First-principles data

formula	symmetry	case	method	remark	result	observed
monoclinic Ca1 S3 Se1 Sr1	C2	-	DD-r2SCANH with spin-orbit coupling	-	DD-r²SCANH direct–fundamental gap difference Eg,dir − Eg 1.06 eV	-
KTa2O5	I41/amd	-	r2SCAN	-	formation energy from the elements -2.86 eV atom⁻¹	-
LiTiON	Pmmn	-	HSE06	-	theoretical band gap 1.67 eV	-
VO2(ClO2)	C2	-	r2SCAN	-	electronic dielectric constant 4.43; lowest optical phonon frequency at Γ 52 1/cm; frequency of the highest optical mode at the Γ point (LO–TO splitting included) 1046 1/cm; total hyperbolic bandwidth 728 1/cm; wavenumber of the lowest infrared-active vibration 52 1/cm	-
monoclinic As4 Ba1 Cu4 Ra1	C2/m	-	r2SCAN	-	atomic volume 21.4 Å³ per atom	-
Ge2ICl7	Cm	-	an optimally tuned hybrid (PBE-based, with a spin-orbit correction)	-	theoretical Eg^dir − Eg (optimally tuned hybrid) 0.06 eV	-
monoclinic lithium magnesium borate	C2/c	-	r2SCAN	-	maximum eigenvalue of the hole effective-mass tensor 15.03 m0; energy separation between the highest and second-highest valence bands at the VBM k-point 0.33 eV; closest approach in energy of the next band to the lowest conduction band in the vicinity of the CBM 1.64 eV; smallest energy separation to the next band among states near the valence band maximum 0.04 eV; energy separation between the CBM and the opposite-spin conduction band edge 0.00 eV; splitting between the spin-up and spin-down valence band maxima 0.00 eV	-
half-Heusler ZrNiSn	F-43m	temperature: 300	r2SCAN	-	lattice contribution to the thermal conductivity at 300 K, maximized over direction (Boltzmann equation, r2SCAN functional) 17.87 W m-1 K-1; smallest principal value of the lattice thermal conductivity tensor at 300 K from the Boltzmann transport equation with r²SCAN 17.87 W m-1 K-1; κL anisotropy (max/min) at 300 K from the r²SCAN phonon BTE 1.00; mean κ_lat at 300 K with no phonon–isotope scattering (r2SCAN phonon BTE) 19.93 W m-1 K-1; r2SCAN Boltzmann-equation mean phonon linewidth relative to frequency at 300 K 0.5 %; Wigner coherence term as a fraction of the total lattice thermal conductivity at 300 K (r2SCAN, Boltzmann transport) 1 %	-
monoclinic B2 Na1 O6 Ta1	Cm	-	HSE06	-	static dielectric constant ε0 12.8	-
monoclinic Na2 Se3 Sn1	P21/c	-	r2SCAN+rVV10	-	theoretical band gap 1.80 eV	-
Hg2Mo2O7	P-1	-	r2SCAN with independent particles and HSE06's gap, where absorption reaches 1 per μm	0.32 eV above the gap	optical absorption edge taken at α = 1 μm⁻¹ 3.00 eV	-
Sr2CrMoO6	Fm-3m	-	r2SCAN	-	calculated density 5.83 g/cc; atomization energy per atom 5.75 eV atom⁻¹; Fermi-level density of states 0.21 per eV per atom	-
cubic As1 Mg1 Pt1	F-43m	-	r2SCAN	-	net magnetization 0.00 μ_B/atom	-
tetragonal strontium trisulfide	P4bm	-	r2SCAN	-	net magnetization 0.00 μ_B/atom	-
rhombohedral gallium(III) fluoride	R-3c	-	HSE06+D3	-	theoretical direct band gap 7.75 eV; calculated density 4.52 g/cc; ΔE vs. competing phases -976 meV atom⁻¹	band gap 9.6 eV (rhombohedral), density 4.47 g/cm³ (trigonal, heated in F2 at 630 C)
CaTlIn	P63mc	-	r2SCAN	-	formation energy from the elements -0.48 eV atom⁻¹	-